Q: What does r²SCAN give for GeSi4C (Imm2) (+0.8% uniaxial strain along [010])?
A: The maximum distance from Si to its first-shell neighbors is 2.405 angstrom and the strain averaged over the two transverse directions is -0.177 %.

Q: What does HSE give for CdSiCl6 (R-3) (remark: doubtful: it includes the strain energy of another functional's geometry)?
A: The formation enthalpy is -1.01 eV/atom.